First-principles data

* Fe2GeO5 (Cmcm), (001) surface, 9.4 Å film: DFT-r2SCAN workfunction 6.32 eV